Compound & System & Functional & Remark & Result \\
\hline
ClNO⁻(g, loosely bound complex) → NO⁻(g) + Cl(g) & - & ωB97M-V//ωB97X-D3(BJ) & not checked against measurements & fragmentation energy at 0 K 3.66 eV \\
elementary step cyclo[CH2CHCHCH2CHCHCHCH]* + O* -> cyclo[CH2CHCHCHCHCHCHCH]* + OH* on the Cu(111) surface & - & rev-vdW-DF2 & - & C-H bond length in the transition state (breaking bond) 1.29 angstrom; H-O bond length in the transition state (forming bond) 1.35 angstrom; transition-state imaginary-mode wavenumber with immobile slab atoms, sign dropped 1034 cm^-1; q_Bader(ads) at the TS -0.96 e; ZPE correction to Ea,fwd -0.14 eV \\
reaction SiF* + H* → HF* + Si* on Si-terminated MnP-type RhSi(011) (axes b < a < c) & - & rev-vdW-DF2 & this method missed its lab check & barrier height from the separately adsorbed reactants 1.82 eV \\
bare (100) face of TiN & TiCl4 adsorbed, in-plane cell area 1.16 nm², pressure of the gas 10 Pa & transition-state theory on r²SCAN+rVV10 & not checked against measurements & log10 θeq of the intact molecule at 250 °C, neglecting reactions 0.0 \\